Computed values

formula; case; method; remark; result
TiN(111) ending in a complete oxygen layer at the would-be nitrogen sites, with every third O atom bonded to H; "reaction C5H13O3Si* + H2 → C5H14O3Si + H* at a full inhibitor layer of trimethoxy(propyl)silane (bound by Si(nPr)(OMe)3 + H* → SiC5H13O2* + CH4O; 1.8 per nm²), 1.62 nm² surface unit cell"; r2SCAN+rVV10; -; "H–O separation at the saddle point for the bond that forms 1.48 Å; H-H distance at the transition state, for a bond that the reaction breaks 0.81 Å; smallest of the 3 scissile oxygen–titanium bond distances at the transition state 2.01 Å; longest of the 3 scissile O–Ti bond lengths in the TS geometry 3.20 Å; lower limit of the transition-state imaginary frequency 204 cm⁻¹; zero-point correction to the TS energy referenced to the separated reactants 0.15 eV"
amorphous TiO2 with 4.1 OH per nm², carrying the product of O-H* + MoO2Br2 → O-MoO2Br* + HBr; reaction MoO2Br* + H2 → MoHOBr(OH)*, 1.46 nm² surface unit cell; r2SCAN+rVV10; "one patch of a glass that a learned potential made; the precursor's own reaction is doubtful"; "H–O separation at the saddle point for the bond that forms 1.30 Å; Mo–H separation at the saddle point for the bond that forms 1.89 Å; H-H distance at the transition state, for a bond that the reaction breaks 0.95 Å; lower limit of the transition-state imaginary frequency 1347 cm⁻¹"